DFT results

Formula; Space group; System; Method; Workfunction [eV]
La₂BaO₂; I4/mmm; (103) facet; DFT (r2SCAN); 2.61